Computed values

1. amorphous InGaZnO4 of low density (4.75 g/cm³), O atom (bonded to 2 In and 1 Ga; to 2 In and 2 Ga without the defect; 2.81 Å from the defect) at an O vacancy (charge +2; the missing O was bonded to 1 In, 1 Ga and 1 Zn; nearest metals In at 2.4 Å, Zn at 2.5 Å, Ga at 3.0 Å, Ga at 3.4 Å and Zn at 3.8 Å): r²SCAN (remark: such values missed their lab check; a learned potential made the glass; includes a lasting rearrangement of the glass) quadrupole coupling C_Q of ¹⁷O 4.38 MHz, field-gradient asymmetry η 0.06
2. alpha-quartz SiO2 (space group P3221, trigonal), interstitial fluorine atom adjacent to nitrogen incorporated on the oxygen sublattice, charge -1, spin 1/2, about C1 symmetry, nucleus: N with 2 Si at 1.69 to 1.73 Å, part of the defect and with the most spin: PBEsol on HSE06 geometries isotropic ¹⁴N hyperfine coupling a 20.9 MHz, axial ¹⁴N hyperfine coupling b (A∥ = a + 2b) 37.1 MHz, quadrupole coupling eQVzz/h of ¹⁴N 4.71 MHz, net spin on the atom (in its Voronoi cell) 0.787 electrons
3. loss of one H atom from adsorbed CH3CH(CH2)CH3 to the Al/Ni-terminated NiAl(110) surface, leaving CH3C(CH2)CH3* and H*: rev-vdW-DF2 (remark: this method missed its lab check) activation barrier from the adsorbed reactant 0.66 eV
4. AlN(0001) with 0.75 ML NH2 + 0.25 ML NH3 on the surface Al atoms, reaction N-H* + Ru(tmm)(CO)3 → N-Ru(CO)3(tmm·H)* (with one of the surface's NH2 pulled off it and onto the Ru in the product's settled form, so that the unit has no bond to the surface; Ru(tmm)(CO)3 = tricarbonyl(trimethylenemethane)ruthenium), cell footprint 1.00 nm², gas pressure set to 10 Pa: transition-state theory on HSE06-D3(BJ)//r²SCAN+rVV10 (remark: r2SCAN+rVV10 missed its lab check on sticking probabilities; a lower path may exist; other bonds change too; the polar slab has an unscreened field; with estimated vibrations) log10 of the rate constant of the reaction from the adsorbed state in s⁻¹ (250 °C) -12.0
5. rutile SnO2 (space group P42/mnm, tetragonal), zinc incorporated on the tin sublattice adjacent to nitrogen incorporated on the oxygen sublattice, charge state +3: r²SCAN Bader charge of O (one atom 1.9 Å from the defect's centre) -0.70 e, Bader charge of O (one atom 2.0 Å from the defect's centre) -0.70 e, Bader charge of O (one atom 2.1 Å from the defect's centre) -1.25 e, Bader charge of O (one atom 2.2 Å from the defect's centre) -1.25 e, Bader charge of O (one atom 2.6 Å from the defect's centre) -1.25 e, Bader charge of Sn (one atom 3.0 Å from the defect's centre) 2.50 e
6. an isolated pair of neutral B and V atoms, lowest electronic state found, relative to the separate atoms: scalar-relativistic r²SCAN (remark: not checked against measurements) interaction energy (0.35 Å apart) 733.3 eV, interaction energy (0.4 Å apart) 525.2 eV, interaction energy (0.45 Å apart) 388.9 eV, interaction energy (0.5 Å apart) 293.9 eV
7. monoclinic HfO2, copper incorporated on the hafnium sublattice, charge -1, spin 1, about C1 symmetry, nucleus: Hf with 7 O at 2.03 to 2.26 Å, 3.79 Å from the atom with the most spin: DD-PBE0 on HSE06 geometries (remark: the ground state is unsure) net spin on the atom (in its Voronoi cell) 0.007 electrons
8. pristine (0001) facet of β-phase Si3N4, surface Si atom (bonded to 3 N; 0.5 Å below the surface's top heavy atom; one of 9 alike): r²SCAN ΔSCF on r²SCAN+rVV10 geometries (remark: its lab check passed, but had no case like this; the surface is metastable, as it has a lower form; less sure, as electrons probably drifted into a level that the hole pulls down) core-level Si 2p3/2 binding energy (from the vacuum level, calibrated to one measured line) 107.24 eV, core-level Si 2p3/2 binding-energy shift (relative to the substrate's own line) 0.43 eV, final-state (screening) part of the Si 2p3/2 shift (relative to the substrate's own line) -0.13 eV
9. threefold-coordinated Si atom bonded to two N and one O, close to the Si2N2O/Si(001) interface, 3.4 Å into the amorphous Si2N2O from interface 2, total charge 0, reaction: Si• + NH3 → Si-NH2 + H: r²SCAN+rVV10 (remark: one path at one site in one model; the bonds that change differ from those named; the released atom ends up bonded, not free; not checked against measurements) energy of the transition state relative to the neutral dangling bond alone and NH3 in the gas 1.28 eV, energy of the final state relative to the neutral dangling bond alone and NH3 in the gas 0.02 eV
10. amorphous Si2N2O slab bearing NH2 (1.7 nm⁻²), OH (3.4 nm⁻²) and NH (3.4 nm⁻²), bis(ethylcyclopentadienyl)ruthenium adsorbed, A = 1.18 nm² per cell: r²SCAN+rVV10 (remark: not checked against measurements; one patch of a glass that a learned potential made; the slab has a lower form) molecular adsorption energy (negative if bound) -0.97 eV
11. layer of adsorbed N(CH3)2 on Mo/Si-terminated tetragonal MoSi2(110), in-plane cell area 1.25 nm²: optB88-vdW//rev-vdW-DF2 (remark: not checked against measurements; a forced packing, past saturation) mean formation energy per adsorbate (6.4 per nm², against CH4(g), NH3(g) and H2(g)) 1.88 eV
12. Ge(110) with a single hydrogen atom chemisorbed on each first-layer germanium atom, etch step (*Ge)(*GeH)2GeH + MeOH(g) → (*Ge)(*GeH)2Ge(OCH3) + H2(g) (MeOH replacing H), simulation cell of 1.36 nm²: HSE06-D3(BJ)//r²SCAN+rVV10 with a ωB97M-V cluster correction (remark: not checked against measurements) adsorption energy before reaction (negative if bound) -0.22 eV, reaction energy (from the separated reactants to the separated products) -0.08 eV, reaction energy (from the separated reactants to the adsorbed products, before desorption) -0.13 eV, desorption energy of the gaseous product 0.05 eV
13. an isolated pair of neutral Ge and Xe atoms, lowest electronic state found, head-on collision, by centre-of-mass energy: scalar-relativistic r²SCAN (remark: not checked against measurements) distance of closest approach (at 1 eV) 2.334 Å, distance of closest approach (at 3 eV) 2.100 Å, distance of closest approach (at 10 eV) 1.798 Å, distance of closest approach (at 30 eV) 1.502 Å, distance of closest approach (at 100 eV) 1.174 Å, distance of closest approach (at 300 eV) 0.910 Å
14. amorphous multicomponent oxide with In, Ga and Zn cations in a mole ratio of 1:1:2, O atom (neighbours Zn at 1.85 Å (which has 3 O), Ga at 1.88 Å (4 O), In at 2.27 Å (6 O); 3.18 Å from the defect) at an O vacancy (charge +1; the missing O was bonded to 1 In, 1 Ga and 2 Zn; nearest metals In at 1.6 Å, Zn at 2.3 Å, Zn at 2.5 Å, Ga at 2.7 Å and Zn at 3.5 Å): r²SCAN (remark: a learned potential made the glass; this form is never the stable one in HSE06) net s spin on the atom (in its PAW sphere) 0.002 electrons, net p spin on the atom (in its PAW sphere) 0.073 electrons
15. Si(001) 2×1 surface, H-terminated away from the reaction site, with one Ge atom in the nearest top-layer site of the same kind not bonded to the reaction site, reaction SiH2Cl2(g) → SiH2Cl* + Cl* (dissociative adsorption) at the two atoms of one dimer (bare Si and bare Si), A = 2.36 nm² per surface cell: HSE06-D3(BJ)//r²SCAN+rVV10 with a CCSD(T) cluster correction (remark: not checked against measurements) adsorption energy before reaction (negative if bound) -0.39 eV, reaction energy (from the separated reactants to the product) -2.35 eV
16. gaseous Mo(CO), name: carbonylmolybdenum: ωB97M-V//ωB97X-D3(BJ) (remark: not checked against measurements; a ground state's spin is unsure; spin-contaminated) adiabatic electron affinity 0.87 eV, anion vertical detachment energy 0.90 eV
17. reaction Ir(C2H4)2(Cp)* + O* → Ir(C2H4)2* + cyclo[CH(O)CHCHCHCH]* on Ir(111): harmonic transition-state theory on optB88-vdW//rev-vdW-DF2 (remark: the same calculation in rev-vdW-DF2 missed its lab check on barriers; only an estimate, as no saddle converged) log10 of the forward rate constant in s⁻¹ (200 °C, per site at unit coverages) 9.2, log10 of the forward rate constant in s⁻¹ (300 °C, per site at unit coverages) 9.7, log10 of the forward rate constant in s⁻¹ (400 °C, per site at unit coverages) 10.1, log10 of the backward rate constant in s⁻¹ (300 °C, per site at unit coverages) -9.3
18. surface reaction Al(N(CH3)2)(ads) → Al(ads) + N(CH3)2(ads) on Al3Ti(110) with Al termination: optB88-vdW//rev-vdW-DF2 (remark: the same calculation in rev-vdW-DF2 missed its lab check) activation barrier from the adsorbed reactant 0.63 eV
19. amorphous In-Ga-Zn oxide (In:Ga:Zn = 1:2:1), O atom (bonded to 1 In and 2 Ga; 3.91 Å from the defect) at an O vacancy holding two H (charge +2; as one H on metal and a hydroxyl; the missing O was bonded to 1 Ga and 3 Zn; nearest metals Zn at 1.8 Å, Zn at 1.9 Å, Zn at 2.1 Å, Ga at 2.4 Å and In at 3.4 Å): LAK on r²SCAN geometries (remark: such values missed their lab check; a learned potential made the glass) quadrupole coupling C_Q of ¹⁷O 4.20 MHz
20. Cl substituting for Al at the Σ7 (321)[-111] symmetric tilt grain boundary in CsCl-type RuAl, one solute atom per 1.00 nm²: r²SCAN (remark: not checked against measurements; the host has moments that may be an artifact) Rice-Wang change in the work of separation per solute atom (negative if embrittling) (solute at its most stable site on either fracture surface) -3.74 eV, change in the work of separation per area (solute at its most stable site on either fracture surface) -0.60 J/m², free-surface segregation energy from a substitutional site in bulk RuAl (negative if bound) (solute at its most stable site on either fracture surface) -4.83 eV
21. clean (0001) face of Al2O3 in the alpha phase, Si atom (in SiH3; bonded to 3 H, and to O of the surface) of reacted SiH4 (split into SiH3 (on Al and O) and H (on Al)), adsorbed at an areal density of 0.73/nm²: PBEsol ΔSCF on r²SCAN+rVV10 geometries (remark: its lab check passed, but had no case like this; other products may be lower) core-level Si 2p3/2 binding energy (from the vacuum level of the adsorbate-free surface, calibrated to one measured line) 106.96 eV
22. gas-phase monomerization of [ZnF2]2: B2GP-PLYP-D3(BJ)//ωB97X-D3(BJ) (remark: not checked against measurements) bond dissociation energy at 0 K 1.32 eV
23. gaseous TiCl3(NEt2), name: trichloro(diethylamido)titanium: ωB97M-V without VV10//ωB97X-D3(BJ) dipole moment 4.56 D
24. amorphous multicomponent oxide with In, Ga and Zn cations in a mole ratio of 5:1:6, O atom (bonded to 2 In and 2 Zn; 3.10 Å from the defect) at interstitial H (charge -1; as a hydroxyl; nearest metals Zn at 2.4 Å, Zn at 2.5 Å, In at 2.7 Å, Zn at 2.9 Å and Zn at 3.3 Å): r²SCAN (remark: such values missed their lab check; a learned potential made the glass; it may ionize in a larger cell; metals trap two of the electrons, and in HSE06 such forms are almost never as stable as charge +1; the sign means little, as η is near 1) quadrupole coupling C_Q of ¹⁷O -0.95 MHz, field-gradient asymmetry η 1